{"compound": "Al4O4I3Br", "space_group": "No. 8", "method": "r²SCAN+D3(BJ)", "electron effective mass m* [m₀]": 0.60}